Within PBEsol, Ge-site Sn (SnGe) (site 2 of 7) in Y4Ge7 (P2_1, no. 4) (1 in 28) (remark: doubtful: the cells may differ in a second way, such as a distortion that only some of them made, so their differences needn't come from the stated change) is found to have a substitution energy of 0.41 eV.
Se substituting for P in YPt3P (Pm) (1 in 6) was studied in PBEsol, where its substitution energy equals 1.88 eV.
Ga-site Si (SiGa) in Ni3Ga2Al (P-3m1, no. 164) (1 in 12) was studied in AM05 (remark: doubtful: it includes the strain energy of another functional's geometry), where its substitution energy equals -0.39 eV.
Within PET-MAD-S 1.6 (machine-learned potential), As-site Sn (SnAs) (site 2 of 2) in Sc8As3Se4 (C2/m, no. 12) (1 in 6) is found to have a substitution energy of 2.31 eV.
Within PET-OMAD-S (machine-learned potential), In-site Cd (CdIn) in ZrNi4In (F-43m, no. 216) (1 in 4) is found to have a substitution energy of 0.15 eV.
Within r²SCAN+rVV10+SOC, Ge-site Bi (BiGe) (site 3 of 6) in Sn2SiGe3 (P1, no. 1) (1 in 12) (remark: doubtful) is found to have a substitution energy of 1.14 eV.
Se substituting for Pb (site 1 of 2) in Pb3O4 (Pbam) (1 in 12) was studied in PET-OMat-S (machine-learned potential), where its substitution energy equals 1.00 eV.
Within PBEsol, Hf substituting for Y in YPtP (P-6m2) (1 in 12) is found to have a substitution energy of 1.06 eV.
Hg substituting for Tl in SrTl2O2 (R-3m) (1 in 14) was studied in rVV10, where its substitution energy equals 1.36 eV.
Within r²SCAN+SOC, Sr-site Mg (MgSr) in BaSrPtZn (R3m, no. 160) (1 in 7) (remark: doubtful: it includes the strain energy of another functional's geometry) is found to have a substitution energy of 0.78 eV.
Ni substituting for Ir in L10 VIr (P4/mmm) (1 in 16) was studied in optB86b-vdW (remark: doubtful: it includes the strain energy of another functional's geometry), where its substitution energy equals 0.55 eV.
Within PBEsol, Ti-site Ta (TaTi) in TiMo2Al8 (Cm, no. 8) (1 in 5) is found to have a substitution energy of 0.29 eV.
Within GAM, Te substituting for I (site 2 of 2) in Na5BrI4 (I4/mmm) (1 in 12) (remark: doubtful: it includes the strain energy of another functional's geometry) is found to have a substitution energy of 2.47 eV.
Cd-site Ga (GaCd) in KCdCl3 (Imma, no. 74) (1 in 6) was studied in PBEsol, where its substitution energy equals 0.80 eV.
Within MS1, Bi-site Ge (GeBi) in Mg2Au3Bi (P4/mmm, no. 123) (1 in 4) (remark: doubtful: it includes the strain energy of another functional's geometry) is found to have a substitution energy of 0.22 eV.
Sr-site Ag (AgSr) in SrGa2Te4 (Cccm, no. 66) (1 in 4) was studied in SevenNet-l3i5 (machine-learned potential), where its substitution energy equals 3.58 eV.